HfMoGe (space group Pnma); DFT-r2SCAN; magnetic moment: 0.00 μB/atom
Ra2Mg16Ga (space group R3m); DFT-r2SCAN; magnetic moment: 0.00 μB/atom
La3SnN2 (space group P6_3/mmc); DFT-r2SCAN; magnetic moment: 0.00 μB/atom
perovskite GdGaO3; r2SCAN+rVV10; magnetic moment: 0.00 μB/atom
Rh3SnBi2 (space group Cmcm); DFT-r2SCAN; magnetic moment: 0.00 μB/atom
Cu2CdGeTe4 (space group I-4); r2SCAN+rVV10; magnetic moment: 0.00 μB/atom
ZnIrB4C16N16 (space group C2/m); r2SCAN+rVV10 (remark: the magnetic order is undecided); magnetic moment: 0.03 μB/atom
V64RhAl31C32 (space group P-6m2); DFT-r2SCAN; magnetic moment: 0.00 μB/atom
Nb4SiC2 (space group Cmcm); DFT-r2SCAN; magnetic moment: 0.00 μB/atom
LaMgRh (space group Pnma); DFT-r2SCAN; magnetic moment: 0.00 μB/atom
La8Ti8Sb7PO48 (space group P312); HSEsol; magnetic moment: 0.00 μB/atom
SmInS3 (space group Pmc21); r2SCAN+rVV10 (remark: 4f moments left out); magnetic moment: 0.00 μB/atom
SrLaFeO4 (space group I4mm); DFT-HSE06; magnetic moment: 0.00 μB/atom
Ra2HoBiO6 (space group Fm-3m); DFT-r2SCAN (remark: 4f moments left out); magnetic moment: 0.00 μB/atom
Zr2CrFe3 (space group Amm2); DFT-r2SCAN; magnetic moment: 0.91 μB/atom
Hf8SbTe7Se32 (space group C2/m); DFT (LDA); magnetic moment: 0.00 μB/atom